According to r2SCAN, Zr8Ge8Sb3AsTe4 in Cmm2 has a formation energy from the elements of -0.78 eV/atom.
At the r2SCAN level, Ca3AsTe in I4/mmm shows a formation energy from the elements of -1.41 eV/atom.
At the r2SCAN level, AlTaN2 in P3m1 shows a formation energy from the elements of -1.32 eV/atom.
At the HSE06+D3 level, NiTi6S14 in R-3 shows a formation energy from the elements of -1.23 eV/atom.
According to optB86b-vdW, Cs2LiAlAs2 in #64 has a formation energy from the elements of -0.70 eV/atom.
According to r²SCAN+D4, Bi16Se3 in R-3m has a formation energy from the elements of -0.10 eV/atom.
According to r²SCAN+rVV10, Ta3AlC2 in P63/mmc has a formation energy from the elements of -0.67 eV/atom.
At the rev-vdW-DF2 level, CuPt3AlSn3Te4 in P1 shows a formation energy from the elements of -0.40 eV/atom.
At the r2SCAN level, CrZr31O15N33 in #1 shows a formation energy from the elements of -2.29 eV/atom.
At the r2SCAN level, Li17In21O40 in #8 shows a formation energy from the elements of -1.91 eV/atom.
At the r²SCAN+rVV10 level, CsSc9Te12 in #8 shows a formation energy from the elements of -1.42 eV/atom.
At the r2SCAN level, HfAs2O5 in #15 shows a formation energy from the elements of -2.18 eV/atom.
According to r2SCAN, Pt2GaP in #31 has a formation energy from the elements of -0.56 eV/atom.
According to r2SCAN, ordered MgTe0.08S0.92 in #71 has a formation energy from the elements of -1.54 eV/atom.
According to r²SCAN+rVV10, Sc3TaC3 in #214 has a formation energy from the elements of -0.75 eV/atom.
According to LAK, Mg12Be12Al3Si22P47 in #1 has a formation energy from the elements of -0.42 eV/atom.